1. orthorhombic ZnSb, -2% [100] uniaxial strain: r2SCAN longest Zn bond length in the first coordination shell 2.822 Å, mean transverse strain ε_trans 0.501 %
2. ZnSiO₃ (C2/m), -0.75% [010] uniaxial strain: PBEsol longest Zn bond length in the first coordination shell 2.002 Å, mean transverse strain ε_trans 0.157 %
3. ZnCdAl (P4mm), -3% uniaxial deformation along [110], cell otherwise fixed: PBEsol (remark: doubtful) longest Zn bond length in the first coordination shell 2.868 Å
4. CdZn3O4 (Amm2), -0.5% biaxial strain in the (001) plane: PBE longest Zn bond length in the first coordination shell 2.060 Å, strain along the (001) plane normal 0.761 %
5. Na₂ZnSi₂O₆ (Fdd2), +2.25% [010] uniaxial strain: PBE longest Zn bond length in the first coordination shell 1.992 Å, mean transverse strain ε_trans -0.742 %
6. Mg2Zn3O5 (Imm2), -0.5% biaxial strain in the (010) plane: PBEsol longest Zn bond length in the first coordination shell 1.980 Å, strain along the (010) plane normal 0.471 %
7. CdZnSnO₄ (Imma), -4.5% [100] uniaxial strain: PBEsol longest Zn bond length in the first coordination shell 2.049 Å, mean transverse strain ε_trans 1.341 %
8. ordered Mg₀.₅Zn₀.₅O (Cm), -1% [100] uniaxial strain: PBE longest Zn bond length in the first coordination shell 2.016 Å, mean transverse strain ε_trans 0.313 %
9. MgCdZn2O4 (Pm), -0.8% biaxial strain in the (001) plane: PBE longest Zn bond length in the first coordination shell 2.039 Å, strain along the (001) plane normal 0.871 %
10. ordered Mg₀.₅Zn₀.₅Se (Cm), +1.6% isotropic strain within the (100) plane: r2SCAN longest Zn bond length in the first coordination shell 2.497 Å, strain along the (100) plane normal -1.466 %
11. Pt₃Zn₃Sb₂ (Pmm2), at 4 GPa: PBEsol longest Zn bond length in the first coordination shell 3.074 Å, volumetric change -3.168 %
12. Zn2GaAl3O8 (Cm), +3% uniaxial strain along [010]: PBEsol longest Zn bond length in the first coordination shell 1.963 Å, mean transverse strain ε_trans -1.072 %